formula; space group; system; theory; ionization potential [eV]
molybdenum(IV) selenide (MoSe₂); -; 2D sheet; LDA; 5.6
rhombohedral SnCdTe₂(11-20) slab; R-3m; 4.5-Å-thick slab; PBE; 4.9